1. monoclinic Ba(IO$_{3}$)$_{2}$ (Cc, #9): DD-r2SCANH with spin-orbit coupling offset of the lowest direct gap above the band gap computed with DD-r²SCANH 0.09 eV
2. orthorhombic Ba$_{2}$AgF$_{8}$ (Immm, #71): HSE Δn at 193 nm (HSE06 bands) 0.594
3. Sr2OsMoO6 (P21/c): r2SCAN+U site magnetic moment (max.) 1.50 μ_B, μ_0M_s 0.00 T
4. hexagonal NaNbS$_{2}$ (P6$_{3}$/mmc, #194): G0W0 from r2SCAN G0W0 Fermi surface complexity factor for electrons 6.3, G0W0 electron effective mass along the lightest direction 0.47 m_e, m$_{e}$* (G0W0, heaviest direction) 0.85 m_e, assured n-type complexity factor calculated with G0W0 6.3, assured m*$_{DOS}$,e (G₀W₀) 2.26 m_e
5. monoclinic Na$_{4}$CrSbO$_{6}$ (C2, #5): r2SCAN+U calculated E$_{gap}$ 2.97 eV
6. tetragonal CuBO$_{2}$ (I$\bar{4}$2d, #122), temperature: 300: Boltzmann equation in r2SCAN+U isotropically averaged lattice contribution to the thermal conductivity at room temperature (DFT+U, r2SCAN functional) 10.5 W/mK, lattice thermal conductivity along the least conductive direction at room temperature (BTE, r2SCAN+U) 10.20 W/mK, lattice thermal conductivity anisotropy κ$_{max}$/κ$_{min}$ at room temperature (r2SCAN+U, BTE) 1.09, average phonon linewidth-to-frequency ratio at room temperature from the Boltzmann transport equation with r2SCAN+U 2.64 %, off-diagonal share of the phonon thermal conductivity at room temperature in an r2SCAN+U BTE calculation 4.95 %
7. monoclinic K$_{2}$Cu$_{3}$(SeO$_{3}$)$_{4}$ (C2/m, #12): r2SCAN+U formation energy -1.12 eV/atom
8. tetragonal KTlIn$_{2}$Te$_{4}$ (I422, #97), temperature: 600, bands: hse06, carriers: electrons, doping: 19: AMSET without the carriers' screening of phonons (r2SCAN's bands fitted to HSE06's, with spin-orbit coupling) electron mobility at 600 K (AMSET) 23 cm2/V·s, second-best-axis μ$_{n}$ at 600 K computed with AMSET 15 cm2/V·s, relative contribution of polar optical phonons to electron scattering in the pure crystal at 600 K 97 %, electron POP scattering rate at 600 K (undoped crystal) 225.4 per ps, electron mobility at n = 10¹⁹ cm⁻³ and 600 K (AMSET) 22 cm2/V·s, electrical conductivity at an electron concentration of 10¹⁹ cm⁻³ and 600 K (AMSET) 35 S/cm
9. cubic Ba$_{2}$TaNbO$_{6}$ (Fm$\bar{3}$m, #225): r²SCAN average volume per atom 13.8 Å³ per atom
10. hexagonal Tc$_{2}$Os$_{3}$C (P$\bar{6}$m2, #187): r²SCAN density 17.06 g/cm³, E$_{coh}$ 7.45 eV/atom, DOS(E$_{F}$) 0.464 per eV per atom
11. Bi9Sb4As3 (R-3m), (01-12) surface: r2SCAN+rVV10 (remark: perhaps lowered by a distortion) specific surface energy 0.38 J m⁻²
12. orthorhombic Ca$_{2}$GaAlO$_{5}$ (Ima2, #46), (411) facet: r²SCAN (remark: may be polar) specific surface energy 1.52 J m⁻²
13. cubic IrSn$_{2}$ (Fm$\bar{3}$m, #225): r²SCAN formation energy -0.30 eV/atom
14. tetragonal LiCuSc$_{2}$O$_{2}$Se$_{2}$ (P$\bar{4}$m2, #115), temperature: 600, bands: hse06, doping: 21: Boltzmann transport at a constant relaxation time (r2SCAN's bands fitted to HSE06's, with spin-orbit coupling) Seebeck coefficient at 600 K and a hole concentration of 10²¹ cm⁻³ in the constant relaxation time approximation 145 μV K⁻¹, hole transport effective mass at 600 K and a carrier density of 10²¹ cm⁻³ 0.82 m_e, hole complexity factor at 600 K and p = 10²¹ cm⁻³ 6.7, peak thermoelectric power factor (PF) for holes at 600 K with a constant relaxation time of 10 fs 73.3 μW/(cm K²), p-type PF_max (best axis, 600 K, τ = 10 fs) 110.3 μW/(cm K²), p-type power factor anisotropy at 600 K (best-axis peak over worst-axis value at the same doping) 52.7
15. monoclinic CdZnInSbTe$_{2}$ (Cc, #9): r2SCAN+rVV10 average volume per atom 32.5 Å³ per atom
16. rhombohedral BiZrTe$_{3}$ (R3m, #160): r2SCAN+D3 formation energy -0.58 eV/atom
17. tetragonal Li$_{5}$Ti$_{8}$O$_{16}$ (P$\bar{4}$2m, #111), wavelength: 555, thickness: 200: r²SCAN reflectance difference between polarizations at 555 nm 32 points
18. LiGeNbO5 (P21/c): r2SCAN+rVV10 G 49 GPa, elastic modulus 126 GPa
19. CaAl2O4 (P21/c): HSE HSE06 maximum zone-center phonon frequency without the non-analytical term correction 896 cm^-1, HSE06 differential Raman cross section per unit volume of the most intense peak above 50 cm⁻¹ 26.4 10⁻⁹ per cm and steradian, HSE06 differential Raman cross section per unit volume summed over all non-LO lines above 50 cm⁻¹ 71.9 10⁻⁹ per cm and steradian, fraction of the total integrated Raman intensity in the strongest peak (HSE06) 37 %, dominant Raman peak frequency from the HSE06 hybrid functional 520 cm^-1
20. cubic RhPtAl$_{2}$ (Fm$\bar{3}$m, #225), (211) facet: GGA-PBEsol specific surface energy 1.68 J m⁻²
21. rhombohedral Ba$_{8}$Hf$_{3}$Zr$_{5}$O$_{24}$ (R$\bar{3}$m, #166): r²SCAN magnetization M 0.00 Bohr magnetons per atom
22. monoclinic Ba$_{5}$Bi$_{6}$O$_{18}$ (C2/m, #12): r²SCAN smallest principal value of ħω_p 2.61 eV, E$_{p}$,mid/E$_{p}$,max of the three principal plasma energies 0.98, flat-surface solar absorptance 55 %, luminous transmittance in daylight (10 nm film) 88 %, LSPR quality factor −ε′/ε″ (λ = 633 nm) 0.00, R at 633 nm 2 %
23. tetragonal Cu$_{5}$CdSn$_{2}$Te$_{4}$Se$_{4}$ (P$\bar{4}$2m, #111): linear response in r2SCAN EPC constant λ calculated with r2SCAN 0.12
24. ScTiN2 (R-3m): r2SCAN+rVV10 G 196 GPa, elastic modulus 470 GPa